{"formula": "breakdown of NH2NH already adsorbed on tungsten (110) into NH2* and NH*", "xc": "harmonic transition-state theory on RPBE//rev-vdW-DF2", "log10(k1/s⁻¹), forward step, T = 200 °C": 10.3, "log10(k1/s⁻¹), forward step, T = 300 °C": 10.9, "log10(k1/s⁻¹), forward step, T = 400 °C": 11.4, "log10 of the site-normalized backward rate constant in s⁻¹ at unit coverages, 300 °C": -10.8}
{"formula": "decomposition of surface-bound MoO2I2 to surface-bound MoOI2 and O on Mo(110) with 23.2 coadsorbed B atoms per nm²", "case": "slab area 1.12 × 10⁻¹⁴ cm² per cell", "xc": "harmonic transition-state theory on optB88-vdW//rev-vdW-DF2", "remark": "the same calculation in rev-vdW-DF2 missed its lab check on clean surfaces' barriers; the path may rise further; only an estimate, as no saddle converged; may be too fast, as any rise to the separated fragments isn't counted", "log10(k1/s⁻¹), forward step, T = 200 °C": 10.1, "log10(k1/s⁻¹), forward step, T = 300 °C": 10.4, "log10(k1/s⁻¹), forward step, T = 400 °C": 10.7, "log10 of the reactive uptake coefficient per gas-surface collision at T = 300 °C": 0.0}
{"formula": "the reaction SiH4* + I* → SiH3* + HI* on Si-terminated NbSi2(10-12)", "xc": "harmonic transition-state theory on r2SCAN+rVV10//rev-vdW-DF2", "remark": "the same calculation in rev-vdW-DF2 missed its lab check on barriers; a lower path, on which other bonds change too, may exist", "log₁₀(k1/s⁻¹), forward step, per site with θ = 1 for each adsorbed reactant, T = 200 °C": -4.7, "log₁₀(k1/s⁻¹), forward step, per site with θ = 1 for each adsorbed reactant, T = 300 °C": -1.5, "log₁₀(k1/s⁻¹), forward step, per site with θ = 1 for each adsorbed reactant, T = 400 °C": 0.8, "log10 of the site-normalized backward rate constant in s⁻¹ at unit coverages, 300 °C": 9.3}
{"formula": "CHCHC_ads → C2H2_ads + C_ads on Mo2N(001) (β phase, Mo/N surface termination)", "xc": "harmonic transition-state theory on r2SCAN+rVV10//rev-vdW-DF2", "remark": "the same calculation in rev-vdW-DF2 missed its lab check on barriers; the surface itself rearranges", "log10(k1/s⁻¹), forward step, T = 200 °C": 7.6, "log10(k1/s⁻¹), forward step, T = 300 °C": 8.5, "log10(k1/s⁻¹), forward step, T = 400 °C": 9.1, "log10 of the site-normalized backward rate constant in s⁻¹ at unit coverages, 300 °C": -1.6}
{"formula": "CH2NH2(ads) → CHNH2(ads) + H(ads) on Ni-terminated δ-Ni2Si(100) (axes b < a < c)", "xc": "harmonic transition-state theory on RPBE//rev-vdW-DF2", "log10(k1/s⁻¹), forward step, T = 200 °C": 4.8, "log10(k1/s⁻¹), forward step, T = 300 °C": 6.3, "log10(k1/s⁻¹), forward step, T = 400 °C": 7.4, "log10 of the site-normalized backward rate constant in s⁻¹ at unit coverages, 300 °C": 9.1}
{"formula": "Ti(HF)(NH)F3(a) → Ti(NH)F3(a) + HF(a), TiN(100), N/Ti termination", "xc": "harmonic transition-state theory on r2SCAN+rVV10//rev-vdW-DF2", "remark": "the same calculation in rev-vdW-DF2 missed its lab check on barriers; freeing the products takes more than this barrier; a reactant or product has no intact minimum", "log10(k1/s⁻¹), forward step, T = 200 °C": 9.3, "log10(k1/s⁻¹), forward step, T = 300 °C": 9.9, "log10(k1/s⁻¹), forward step, T = 400 °C": 10.4}
{"formula": "reaction Ir(Cp)* → Ir* + (Cp)* on Si-terminated IrSi(011) (axes b < a < c)", "xc": "harmonic transition-state theory on rev-vdW-DF2", "remark": "this method missed its lab check on barriers; a much lower path may exist; DFT didn't follow the whole path", "log10(k1/s⁻¹), forward step, T = 200 °C": -7.5, "log10(k1/s⁻¹), forward step, T = 300 °C": -4.1, "log10(k1/s⁻¹), forward step, T = 400 °C": -1.7, "log10 of the site-normalized backward rate constant in s⁻¹ at unit coverages, 300 °C": 8.3}
{"formula": "the reaction cyclo[CH2CHCHCHCHCH]* → C6H6* + H* on Si-terminated tetragonal WSi2(112)", "xc": "harmonic transition-state theory on rev-vdW-DF2", "remark": "this method missed its lab check on barriers", "log10(k1/s⁻¹), forward step, T = 200 °C": 6.6, "log10(k1/s⁻¹), forward step, T = 300 °C": 8.1, "log10(k1/s⁻¹), forward step, T = 400 °C": 9.1, "log10 of the site-normalized backward rate constant in s⁻¹ at unit coverages, 300 °C": 4.5}
{"formula": "reaction TiCpCl* → Ti(Cp)* + Cl* on Al-terminated γ-TiAl(110)", "xc": "harmonic transition-state theory on optB88-vdW//rev-vdW-DF2", "remark": "the same calculation in rev-vdW-DF2 missed its lab check on barriers", "log10(k1/s⁻¹), forward step, T = 200 °C": 8.3, "log10(k1/s⁻¹), forward step, T = 300 °C": 9.1, "log10(k1/s⁻¹), forward step, T = 400 °C": 9.7, "log10 of the site-normalized backward rate constant in s⁻¹ at unit coverages, 300 °C": 10.5}
{"formula": "MoCl5* + H* -> MoCl4* + HCl* step on the Si-terminated tetragonal MoSi2(112) slab", "xc": "harmonic transition-state theory on RPBE//rev-vdW-DF2", "remark": "only an estimate, as no saddle converged", "log₁₀(k1/s⁻¹), forward step, per site with θ = 1 for each adsorbed reactant, T = 200 °C": -4.8, "log₁₀(k1/s⁻¹), forward step, per site with θ = 1 for each adsorbed reactant, T = 300 °C": -1.5, "log₁₀(k1/s⁻¹), forward step, per site with θ = 1 for each adsorbed reactant, T = 400 °C": 0.8, "log10 of the site-normalized backward rate constant in s⁻¹ at unit coverages, 300 °C": 5.0}
{"formula": "elementary step CHCHCCH* + * → CHCCHC* + H* on Ru(10-15)", "xc": "harmonic transition-state theory on r2SCAN+rVV10//rev-vdW-DF2", "remark": "the same calculation in rev-vdW-DF2 missed its lab check on barriers", "log10(k1/s⁻¹), forward step, T = 200 °C": 10.4, "log10(k1/s⁻¹), forward step, T = 300 °C": 10.9, "log10(k1/s⁻¹), forward step, T = 400 °C": 11.3, "log10 of the site-normalized backward rate constant in s⁻¹ at unit coverages, 300 °C": 7.9}
{"formula": "CC(CF3)O* dissociation into CF3CO* and C* on Ir(211)", "xc": "harmonic transition-state theory on optB88-vdW//rev-vdW-DF2", "remark": "the same calculation in rev-vdW-DF2 missed its lab check on barriers", "log10(k1/s⁻¹), forward step, T = 200 °C": 3.2, "log10(k1/s⁻¹), forward step, T = 300 °C": 5.0, "log10(k1/s⁻¹), forward step, T = 400 °C": 6.2, "log10 of the site-normalized backward rate constant in s⁻¹ at unit coverages, 300 °C": 1.9}
{"formula": "the reaction SiH2I2* → SiH2I* + I* on Si/Ti-terminated C54-TiSi2(131) (axes a < b < c)", "xc": "harmonic transition-state theory on r2SCAN+rVV10//rev-vdW-DF2", "remark": "the same calculation in rev-vdW-DF2 missed its lab check on barriers; an adsorbate has partly split; it probably has a faster way to split", "log10(k1/s⁻¹), forward step, T = 200 °C": 12.1, "log10(k1/s⁻¹), forward step, T = 300 °C": 12.1, "log10(k1/s⁻¹), forward step, T = 400 °C": 12.2}
{"formula": "reaction Rh(MeCp)* + O* → Rh(cyclo[C(CH2)CHCHCHCH])* + OH* on Rh(211)", "xc": "harmonic transition-state theory on RPBE//rev-vdW-DF2", "log₁₀(k1/s⁻¹), forward step, per site with θ = 1 for each adsorbed reactant, T = 200 °C": -1.7, "log₁₀(k1/s⁻¹), forward step, per site with θ = 1 for each adsorbed reactant, T = 300 °C": 0.8, "log₁₀(k1/s⁻¹), forward step, per site with θ = 1 for each adsorbed reactant, T = 400 °C": 2.6, "log10 of the site-normalized backward rate constant in s⁻¹ at unit coverages, 300 °C": -1.0}
{"formula": "Co(0001) surface step *Co(acac)2 → *Co(CH3C(O)CHC(CH2)O)(acac) + *H", "case": "acac: acetylacetonate", "xc": "harmonic transition-state theory on optB88-vdW//rev-vdW-DF2", "remark": "the same calculation in rev-vdW-DF2 missed its lab check on barriers; it probably has a faster way to split", "log10(k1/s⁻¹), forward step, T = 200 °C": 9.4, "log10(k1/s⁻¹), forward step, T = 300 °C": 9.9, "log10(k1/s⁻¹), forward step, T = 400 °C": 10.4, "log10 of the site-normalized backward rate constant in s⁻¹ at unit coverages, 300 °C": 6.7, "log10 of the reactive uptake coefficient per gas-surface collision at T = 300 °C": 0.0}
{"formula": "the reaction AlH(CH3)* → AlH* + CH3* on Al/Sc-terminated Al3Sc(111)", "xc": "harmonic transition-state theory on RPBE//rev-vdW-DF2", "log10(k1/s⁻¹), forward step, T = 200 °C": -2.7, "log10(k1/s⁻¹), forward step, T = 300 °C": -0.1, "log10(k1/s⁻¹), forward step, T = 400 °C": 1.7, "log10 of the site-normalized backward rate constant in s⁻¹ at unit coverages, 300 °C": 6.0}